Crystal	Space group	Method	Result
ZnIrRuY2	Imm2	r2SCAN	intraband plasma frequency 3.81 eV; RMS Fermi velocity 4.29 ×10⁵ m/s; interconnect figure of merit ρλ 16.0 ×10⁻¹⁶ Ω m²; minimum plasma frequency 3.35 eV; ħω_p (max) 4.26 eV; ρλ along the most favorable axis 13.3 ×10⁻¹⁶ Ω m²
SnNi4Sc	F-43m	r2SCAN	intraband plasma frequency 2.97 eV; RMS Fermi velocity 2.66 ×10⁵ m/s; interconnect figure of merit ρλ 15.6 ×10⁻¹⁶ Ω m²
SnCuGeTe3	P2_1/m	r²SCAN+rVV10	intraband plasma frequency 2.73 eV; RMS Fermi velocity 3.91 ×10⁵ m/s; interconnect figure of merit ρλ 28.5 ×10⁻¹⁶ Ω m²; minimum plasma frequency 2.25 eV; ħω_p (max) 3.20 eV; ρλ along the most favorable axis 21.8 ×10⁻¹⁶ Ω m²
Pt2Sr3	R-3	r2SCAN	intraband plasma frequency 2.07 eV; RMS Fermi velocity 3.58 ×10⁵ m/s; interconnect figure of merit ρλ 43.2 ×10⁻¹⁶ Ω m²; minimum plasma frequency 1.86 eV; ħω_p (max) 2.44 eV; ρλ along the most favorable axis 33.4 ×10⁻¹⁶ Ω m²
Pt3Ni2Fe	Cmmm	r2SCAN	intraband plasma frequency 5.68 eV; RMS Fermi velocity 4.80 ×10⁵ m/s; interconnect figure of merit ρλ 9.82 ×10⁻¹⁶ Ω m²; minimum plasma frequency 5.22 eV; ħω_p (max) 5.97 eV; ρλ along the most favorable axis 8.68 ×10⁻¹⁶ Ω m²
Rh2NpGe2	I4/mmm	r2SCAN	intraband plasma frequency 3.72 eV; RMS Fermi velocity 4.66 ×10⁵ m/s; interconnect figure of merit ρλ 17.8 ×10⁻¹⁶ Ω m²; minimum plasma frequency 3.05 eV; ħω_p (max) 4.78 eV; ρλ along the most favorable axis 11.4 ×10⁻¹⁶ Ω m²
InFeZr2	P4/mmm	r2SCAN	intraband plasma frequency 3.30 eV; RMS Fermi velocity 4.38 ×10⁵ m/s; interconnect figure of merit ρλ 21.1 ×10⁻¹⁶ Ω m²; minimum plasma frequency 3.22 eV; ħω_p (max) 3.44 eV; ρλ along the most favorable axis 19.4 ×10⁻¹⁶ Ω m²
ScHf3	Imm2	r2SCAN	intraband plasma frequency 3.14 eV; RMS Fermi velocity 3.75 ×10⁵ m/s; interconnect figure of merit ρλ 19.3 ×10⁻¹⁶ Ω m²; minimum plasma frequency 2.50 eV; ħω_p (max) 3.69 eV; ρλ along the most favorable axis 14.0 ×10⁻¹⁶ Ω m²
Zn6PdMg	C2/m	r2SCAN	intraband plasma frequency 6.65 eV; RMS Fermi velocity 10.4 ×10⁵ m/s; interconnect figure of merit ρλ 12.4 ×10⁻¹⁶ Ω m²; minimum plasma frequency 5.52 eV; ħω_p (max) 7.55 eV; ρλ along the most favorable axis 10.3 ×10⁻¹⁶ Ω m²
Ga8Ag3Ca3	Immm	r2SCAN	intraband plasma frequency 4.17 eV; RMS Fermi velocity 7.21 ×10⁵ m/s; interconnect figure of merit ρλ 20.9 ×10⁻¹⁶ Ω m²; minimum plasma frequency 3.77 eV; ħω_p (max) 4.62 eV; ρλ along the most favorable axis 17.2 ×10⁻¹⁶ Ω m²
PdLaBN	P4/nmm	r2SCAN	intraband plasma frequency 4.66 eV; RMS Fermi velocity 5.62 ×10⁵ m/s; interconnect figure of merit ρλ 13.3 ×10⁻¹⁶ Ω m²; minimum plasma frequency 4.52 eV; ħω_p (max) 4.73 eV; ρλ along the most favorable axis 12.5 ×10⁻¹⁶ Ω m²
Pd2SbTe3	P-3m1	r2SCAN	intraband plasma frequency 4.76 eV; RMS Fermi velocity 6.61 ×10⁵ m/s; interconnect figure of merit ρλ 15.6 ×10⁻¹⁶ Ω m²; minimum plasma frequency 4.26 eV; ħω_p (max) 4.98 eV; ρλ along the most favorable axis 14.6 ×10⁻¹⁶ Ω m²
Al7Cu2YCa2	R-3m	r2SCAN	intraband plasma frequency 4.10 eV; RMS Fermi velocity 5.78 ×10⁵ m/s; interconnect figure of merit ρλ 17.9 ×10⁻¹⁶ Ω m²; minimum plasma frequency 3.16 eV; ħω_p (max) 4.50 eV; ρλ along the most favorable axis 14.9 ×10⁻¹⁶ Ω m²
Sn3GaPt2Sr2	Cm	r2SCAN	intraband plasma frequency 4.12 eV; RMS Fermi velocity 6.72 ×10⁵ m/s; interconnect figure of merit ρλ 20.4 ×10⁻¹⁶ Ω m²; minimum plasma frequency 3.74 eV; ħω_p (max) 4.31 eV; ρλ along the most favorable axis 18.8 ×10⁻¹⁶ Ω m²
VMoNi2	P4/mmm	r2SCAN	intraband plasma frequency 5.35 eV; RMS Fermi velocity 4.35 ×10⁵ m/s; interconnect figure of merit ρλ 8.34 ×10⁻¹⁶ Ω m²; minimum plasma frequency 4.93 eV; ħω_p (max) 5.54 eV; ρλ along the most favorable axis 7.82 ×10⁻¹⁶ Ω m²
Nb5Rh6Cu	Immm	r2SCAN	intraband plasma frequency 3.16 eV; RMS Fermi velocity 2.91 ×10⁵ m/s; interconnect figure of merit ρλ 16.3 ×10⁻¹⁶ Ω m²; minimum plasma frequency 2.50 eV; ħω_p (max) 3.70 eV; ρλ along the most favorable axis 12.9 ×10⁻¹⁶ Ω m²
IrCo	Pmmn	r2SCAN	intraband plasma frequency 4.90 eV; RMS Fermi velocity 3.31 ×10⁵ m/s; interconnect figure of merit ρλ 7.61 ×10⁻¹⁶ Ω m²; minimum plasma frequency 3.94 eV; ħω_p (max) 5.96 eV; ρλ along the most favorable axis 5.48 ×10⁻¹⁶ Ω m²
ZnCr5Se8	F-43m	r2SCAN	intraband plasma frequency 1.35 eV; RMS Fermi velocity 1.89 ×10⁵ m/s; interconnect figure of merit ρλ 54.4 ×10⁻¹⁶ Ω m²; current spin polarization 100 %
SrNiRh2Ga4	R-3m	r2SCAN	intraband plasma frequency 4.34 eV; RMS Fermi velocity 5.51 ×10⁵ m/s; interconnect figure of merit ρλ 16.9 ×10⁻¹⁶ Ω m²; minimum plasma frequency 1.64 eV; ħω_p (max) 5.19 eV; ρλ along the most favorable axis 12.4 ×10⁻¹⁶ Ω m²
AlZnIrCa	Cmc2_1	r2SCAN	intraband plasma frequency 4.26 eV; RMS Fermi velocity 5.21 ×10⁵ m/s; interconnect figure of merit ρλ 16.4 ×10⁻¹⁶ Ω m²; minimum plasma frequency 1.93 eV; ħω_p (max) 5.20 eV; ρλ along the most favorable axis 11.0 ×10⁻¹⁶ Ω m²
La3Pd3Au2	P-62m	r2SCAN	intraband plasma frequency 3.02 eV; RMS Fermi velocity 4.81 ×10⁵ m/s; interconnect figure of merit ρλ 27.6 ×10⁻¹⁶ Ω m²; minimum plasma frequency 2.72 eV; ħω_p (max) 3.55 eV; ρλ along the most favorable axis 22.1 ×10⁻¹⁶ Ω m²
PrAs	P4/mmm	r²SCAN+rVV10	intraband plasma frequency 3.82 eV; RMS Fermi velocity 7.18 ×10⁵ m/s; interconnect figure of merit ρλ 25.8 ×10⁻¹⁶ Ω m²; minimum plasma frequency 2.56 eV; ħω_p (max) 5.53 eV; ρλ along the most favorable axis 13.2 ×10⁻¹⁶ Ω m²
Ra3Tl2O5Cl2	I4/mmm	r2SCAN	intraband plasma frequency 1.27 eV; RMS Fermi velocity 4.12 ×10⁵ m/s; interconnect figure of merit ρλ 150 ×10⁻¹⁶ Ω m²; minimum plasma frequency 0.20 eV; ħω_p (max) 1.54 eV; ρλ along the most favorable axis 100 ×10⁻¹⁶ Ω m²
Al3AuIr2Zr3	P-62m	r2SCAN	intraband plasma frequency 3.44 eV; RMS Fermi velocity 4.77 ×10⁵ m/s; interconnect figure of merit ρλ 25.0 ×10⁻¹⁶ Ω m²; minimum plasma frequency 0.95 eV; ħω_p (max) 5.81 eV; ρλ along the most favorable axis 9.16 ×10⁻¹⁶ Ω m²
Pd4NiV	C2/m	r2SCAN	intraband plasma frequency 4.31 eV; RMS Fermi velocity 3.37 ×10⁵ m/s; interconnect figure of merit ρλ 10.6 ×10⁻¹⁶ Ω m²; minimum plasma frequency 3.97 eV; ħω_p (max) 4.90 eV; ρλ along the most favorable axis 8.48 ×10⁻¹⁶ Ω m²
YSc2Pt9	P4/mmm	r2SCAN	intraband plasma frequency 4.46 eV; RMS Fermi velocity 3.99 ×10⁵ m/s; interconnect figure of merit ρλ 11.4 ×10⁻¹⁶ Ω m²; minimum plasma frequency 4.02 eV; ħω_p (max) 4.66 eV; ρλ along the most favorable axis 10.6 ×10⁻¹⁶ Ω m²
Cr2WV	Fm-3m	r2SCAN	intraband plasma frequency 5.78 eV; RMS Fermi velocity 5.79 ×10⁵ m/s; interconnect figure of merit ρλ 9.47 ×10⁻¹⁶ Ω m²; current spin polarization -37 %
Ta4MoOSe9	R3m	r²SCAN+rVV10	intraband plasma frequency 1.88 eV; RMS Fermi velocity 2.52 ×10⁵ m/s; interconnect figure of merit ρλ 42.2 ×10⁻¹⁶ Ω m²; minimum plasma frequency 0.07 eV; ħω_p (max) 2.31 eV; ρλ along the most favorable axis 28.2 ×10⁻¹⁶ Ω m²
ZrNbGeC	P-3m1	r2SCAN	intraband plasma frequency 4.14 eV; RMS Fermi velocity 5.33 ×10⁵ m/s; interconnect figure of merit ρλ 16.1 ×10⁻¹⁶ Ω m²; minimum plasma frequency 3.26 eV; ħω_p (max) 4.52 eV; ρλ along the most favorable axis 13.4 ×10⁻¹⁶ Ω m²
PuRhBaS3	Cmcm	r2SCAN	intraband plasma frequency 1.85 eV; RMS Fermi velocity 3.45 ×10⁵ m/s; interconnect figure of merit ρλ 51.3 ×10⁻¹⁶ Ω m²; minimum plasma frequency 0.26 eV; ħω_p (max) 3.06 eV; ρλ along the most favorable axis 19.4 ×10⁻¹⁶ Ω m²
VAu3	P4/mmm	r2SCAN	intraband plasma frequency 4.69 eV; RMS Fermi velocity 6.26 ×10⁵ m/s; interconnect figure of merit ρλ 15.1 ×10⁻¹⁶ Ω m²; minimum plasma frequency 4.11 eV; ħω_p (max) 4.96 eV; ρλ along the most favorable axis 13.4 ×10⁻¹⁶ Ω m²
PtFe4V	F-43m	r2SCAN	intraband plasma frequency 3.57 eV; RMS Fermi velocity 3.29 ×10⁵ m/s; interconnect figure of merit ρλ 14.5 ×10⁻¹⁶ Ω m²; current spin polarization 26 %